Computed values

Within G₀W₀@r2SCAN (with r2SCAN's spin-orbit coupling added), Li₂TeO₄ (lithium tellurate) [Pbcn, orthorhombic] is found to have a calculated G0W0+SOC direct band gap of 5.30 eV and a smallest vertical gap minus band gap by single-shot GW including spin-orbit effects of 0.00 eV.